Calculated properties

| Crystal | System | Functional | Remark | Result |
|---|---|---|---|---|
| rock salt cesium fluoride | Schottky pair | hybrid DFT (HSE06) | - | formation energy with the defects far apart and fully ionised 1.50 eV |
| BeO | neutral O vacancy, wurtzite, charge 0 | hybrid DFT (HSE06) | this method missed its lab check | energy of formation taking half the total energy of an isolated O2 molecule as the reference 7.68 eV |
| rock salt lithium bromide | Schottky pair | RPA+ on r2SCAN's orbitals | - | formation energy with the defects far apart and fully ionised 1.32 eV |
| orthorhombic yttrium fluoride | neutral fluorine monovacancy (on the site with bonds of Y 2.29, Y 2.30, Y 2.30 Å), q = 0, unpaired electrons: 1 | DFT (r2SCAN) | not checked against measurements | energy of formation taking half the total energy of an isolated F2 molecule as the reference 6.82 eV |
| potassium chloride | Schottky pair | DFT (r2SCAN) | - | formation energy with the defects far apart and fully ionised 2.33 eV |
| calcium oxide | Schottky pair | RPA+ on HSE06's orbitals | not checked against measurements | formation energy with the defects far apart and fully ionised 6.32 eV |
| rock salt potassium bromide | neutral bromine monovacancy, q = 0, unpaired electrons: 1 | RPA+ on r2SCAN's orbitals | this method missed its lab check | energy of formation taking half the total energy of an isolated Br2 molecule as the reference 4.61 eV |
| monoclinic zirconia | neutral oxygen monovacancy (on the site with bonds of Zr 2.05, Zr 2.07, Zr 2.16 Å), q = 0 | RPA+ on HSE06's orbitals | this method missed its lab check | energy of formation taking half the total energy of an isolated O2 molecule as the reference 6.63 eV |